Q: What does LDA give for trigonal SrNbSbS6 (space group P312) (remark: doubtful)?
A: The N(E) within ~0.2 eV of E_F is 0.100 states/eV per atom.

Task: estimate the GGA-PBEsol result for 2H-SiC (-1.5% [11-20] uniaxial strain, lateral dimensions fixed).
Answer: lowest q = 0 optical phonon frequency ν_opt (minus sign if imaginary) 251.6 1/cm

Task: estimate the LDA result for monoclinic MoReC2Te2 (space group P2/m) (in the unit cell of MoReC2Se2).
Answer: N(E) within ~0.2 eV of E_F 0.338 states/eV per atom

Q: What does r²SCAN give for tetragonal WNi (space group P4/mmm) (-3.6% equibiaxial strain in (001), other strain components zero)?
A: The computed energy band gap is 0.00 eV.

Q: What does MACE-MPA-0 (machine-learned potential) give for orthorhombic Ti2CSi (space group Pmm2) (under biaxial strain of +0.8% in the (001) plane)?
A: The average volume per atom is 13.5 Å³ per atom.

Q: What does vdW-DF-C09 give for Re2S3Te (space group P3m1)?
A: The net spin moment is 0.00 μ_B/atom.

Measurements on ZrO2 (phase not stated) find a formation enthalpy of -258.2 kcal/mol, or -3.732 eV/atom (298 K).
Task: estimate the GGA-PBEsol result for tetragonal ZrO2.
Answer: E_f -3.54 eV/atom

Q: What does LDA give for an isolated sheet of NiSnO2Cl2?
A: The computed energy band gap is 0.00 eV.